Computed values

Compound & System & Functional & d(Cl-Ge) of the new bond, product [angstrom] & d(B-Ge) of the new bond, product [angstrom] \\
\hline
otherwise uncovered germanium (001) surface with 2×1 periodicity & reaction BCl2* → BCl* + Cl* (decomposition of an adsorbed fragment; the group's Cl moves to a surface Ge atom that is two bonds from its site, and its B atom bonds to a surface Ge atom that is two bonds from its site) at the two atoms of one dimer (Ge-BCl2 and Ge-Cl), 2.56 nm² slab cell & r²SCAN+rVV10 & 2.20 & 2.08 \\